Computed values

r2SCAN gives Hf₂NbAg (space group P4/mmm) an E_f of 0.01 eV/atom.

r2SCAN predicts that silicon ditelluride (space group I-42d) has a bulk modulus K of 18 GPa.

MGGAC gives AgAl₃Sb₂Te₂ (space group P-4m2) a calculated bandgap energy of 1.74 eV.

AM05 gives BaCaZn2Si2 (space group P-3m1) an E_f of -0.41 eV/atom.